Computed values

## SrLu2H4O2 [I4/mmm]
G0W0 from r2SCAN results
G₀W₀ onset energy for fast impact ionization by hot electrons: 8.4 eV
calculated G0W0 band gap used for the impact ionization rates: 2.07 eV
fast impact ionisation onset E_onset for holes (G₀W₀): 17.0 eV
hot-electron lifetime 15 eV above the conduction band edge (G0W0): 0.81 fs

## ordered Cs2Hg0.5Cd0.5Sn [C2/m]
G0W0 from r2SCAN results
G₀W₀ onset energy for fast impact ionization by hot electrons: 2.5 eV
fast impact ionisation onset E_onset for holes (G₀W₀): 1.3 eV
hot-electron lifetime 15 eV above the conduction band edge (G0W0): 0.52 fs
calculated G0W0 band gap used for the impact ionization rates: 0.71 eV

## MoInTe3 [Pm]
G0W0 from r2SCAN results
G₀W₀ onset energy for fast impact ionization by hot electrons: 3.5 eV
fast impact ionisation onset E_onset for holes (G₀W₀): 3.3 eV
hot-electron lifetime 15 eV above the conduction band edge (G0W0): 0.49 fs
calculated G0W0 band gap used for the impact ionization rates: 1.19 eV

## ordered FeSe1.5S0.5 [Pm]
G0W0 from r2SCAN results
G₀W₀ onset energy for fast impact ionization by hot electrons: 2.2 eV
calculated G0W0 band gap used for the impact ionization rates: 0.87 eV
fast impact ionisation onset E_onset for holes (G₀W₀): 2.7 eV
hot-electron lifetime 15 eV above the conduction band edge (G0W0): 0.51 fs

## ScKSi [P4/nmm]
G0W0 from r2SCAN results
G₀W₀ onset energy for fast impact ionization by hot electrons: 3 eV
calculated G0W0 band gap used for the impact ionization rates: 1.43 eV
fast impact ionisation onset E_onset for holes (G₀W₀): 1.8 eV
hot-electron lifetime 15 eV above the conduction band edge (G0W0): 0.29 fs

## KNbTe2 [P63/mmc]
G0W0 from r2SCAN results
G₀W₀ onset energy for fast impact ionization by hot electrons: 2.3 eV
calculated G0W0 band gap used for the impact ionization rates: 1.01 eV
fast impact ionisation onset E_onset for holes (G₀W₀): 3.3 eV
hot-electron lifetime 15 eV above the conduction band edge (G0W0): 0.44 fs

## ordered LiGe0.5Si0.5ON [Pmn21]
G0W0 from r2SCAN results
G₀W₀ onset energy for fast impact ionization by hot electrons: 11.9 eV
calculated G0W0 band gap used for the impact ionization rates: 3.86 eV
fast impact ionisation onset E_onset for holes (G₀W₀): 14.7 eV
hot-electron lifetime 15 eV above the conduction band edge (G0W0): 2.99 fs

## Ta3HgO7F3 [Amm2]
G0W0 from r2SCAN results
G₀W₀ onset energy for fast impact ionization by hot electrons: 10.5 eV
calculated G0W0 band gap used for the impact ionization rates: 2.22 eV
hot-electron lifetime 15 eV above the conduction band edge (G0W0): 1.80 fs

## TiPbBa2O6 [Amm2]
G0W0 from r2SCAN results
G₀W₀ onset energy for fast impact ionization by hot electrons: 11.0 eV
calculated G0W0 band gap used for the impact ionization rates: 1.85 eV
fast impact ionisation onset E_onset for holes (G₀W₀): 3.7 eV
hot-electron lifetime 15 eV above the conduction band edge (G0W0): 1.53 fs

## CdLi2PO3N [Pmn21]
G0W0 from r2SCAN results
G₀W₀ onset energy for fast impact ionization by hot electrons: 10.9 eV
calculated G0W0 band gap used for the impact ionization rates: 4.43 eV
hot-electron lifetime 15 eV above the conduction band edge (G0W0): 2.61 fs

## Mg4TiN4 [P-1]
G0W0 from r2SCAN results
G₀W₀ onset energy for fast impact ionization by hot electrons: 6.9 eV
fast impact ionisation onset E_onset for holes (G₀W₀): 12.3 eV
hot-electron lifetime 15 eV above the conduction band edge (G0W0): 0.74 fs
calculated G0W0 band gap used for the impact ionization rates: 3.02 eV

## Rb2HgGe [Cmcm]
G0W0 from r2SCAN results
G₀W₀ onset energy for fast impact ionization by hot electrons: 2.5 eV
calculated G0W0 band gap used for the impact ionization rates: 0.68 eV
fast impact ionisation onset E_onset for holes (G₀W₀): 1.5 eV
hot-electron lifetime 15 eV above the conduction band edge (G0W0): 0.37 fs

## InZn2OF5 [P21]
G0W0 from r2SCAN results
G₀W₀ onset energy for fast impact ionization by hot electrons: 13.8 eV
fast impact ionisation onset E_onset for holes (G₀W₀): 13.4 eV
hot-electron lifetime 15 eV above the conduction band edge (G0W0): 6.89 fs
calculated G0W0 band gap used for the impact ionization rates: 4.54 eV

## TaSbO5 [Cc]
G0W0 from r2SCAN results
G₀W₀ onset energy for fast impact ionization by hot electrons: 8.5 eV
calculated G0W0 band gap used for the impact ionization rates: 4.62 eV
fast impact ionisation onset E_onset for holes (G₀W₀): 6.8 eV
hot-electron lifetime 15 eV above the conduction band edge (G0W0): 1.89 fs

## InZrI3 [P-31m]
G0W0 from r2SCAN results
G₀W₀ onset energy for fast impact ionization by hot electrons: 2.6 eV
fast impact ionisation onset E_onset for holes (G₀W₀): 4.3 eV
hot-electron lifetime 15 eV above the conduction band edge (G0W0): 0.49 fs
calculated G0W0 band gap used for the impact ionization rates: 1.36 eV

## ZrBr2 [P63/mmc]
G0W0 from r2SCAN results
G₀W₀ onset energy for fast impact ionization by hot electrons: 3.4 eV
calculated G0W0 band gap used for the impact ionization rates: 1.13 eV
fast impact ionisation onset E_onset for holes (G₀W₀): 5.6 eV
hot-electron lifetime 15 eV above the conduction band edge (G0W0): 0.51 fs

## Na2NbSe3 [C2/m]
G0W0 from r2SCAN results
G₀W₀ onset energy for fast impact ionization by hot electrons: 3.1 eV
fast impact ionisation onset E_onset for holes (G₀W₀): 3.0 eV
hot-electron lifetime 15 eV above the conduction band edge (G0W0): 0.54 fs
calculated G0W0 band gap used for the impact ionization rates: 0.94 eV